## c-Si, Ge-H pair (Ge_Si–H_i), charge 0, spin 1/2, about C3v symmetry, nucleus: Si with 1 H at 1.58 Å and 3 Si at 2.32 Å, 3.29 Å from the atom with the most spin
r²SCAN on HSE06 geometries results
remark: this charge is never the stable one; probably depends on the cell's size; the isotropic part lacks core polarization
²⁹Si isotropic hf coupling (A_xx + A_yy + A_zz)/3: -91.4 MHz
axial component b of the ²⁹Si hyperfine tensor (A∥ = a + 2b): -18.9 MHz

## β-Si3N4 [P63/m], C on N's site next to C on Si's site, charge 0, spin 1/2, on the N site with 3 Si at a mean 1.73 Å, about Cs symmetry, nucleus: Si with 4 N at 1.72 to 1.77 Å, 4.03 Å from the atom with the most spin, mean of 2 alike
r²SCAN on HSE06 geometries results
remark: the isotropic part lacks core polarization
²⁹Si isotropic hf coupling (A_xx + A_yy + A_zz)/3: -4.29 MHz
axial component b of the ²⁹Si hyperfine tensor (A∥ = a + 2b): -0.68 MHz

## α-quartz SiO2 [P3221], Se substituting for O, charge +1, spin 1/2, about C1 symmetry, nucleus: Si with 3 O at 1.58 to 1.59 Å and 1 Se at 2.28 Å, 2.28 Å from the atom with the most spin, mean of 2 alike
DD-PBE0 on HSE06 geometries results
remark: the isotropic part lacks core polarization
²⁹Si isotropic hf coupling (A_xx + A_yy + A_zz)/3: 24.0 MHz
axial component b of the ²⁹Si hyperfine tensor (A∥ = a + 2b): 0.84 MHz

## 4H-SiC, N-vacancy pair (N_C–Vac_Si), 4H polytype, charge -1, spin 1, on the hexagonal site of C and the quasi-cubic site of Si, about Cs symmetry, nucleus: Si with 4 C at 1.82 to 1.90 Å, 1.82 Å from the atom with the most spin, mean of 2 alike, the lower in isotropic coupling's size of 2 such
r²SCAN on HSE06 geometries results
remark: the isotropic part lacks core polarization
²⁹Si isotropic hf coupling (A_xx + A_yy + A_zz)/3: 13.4 MHz
axial component b of the ²⁹Si hyperfine tensor (A∥ = a + 2b): 0.10 MHz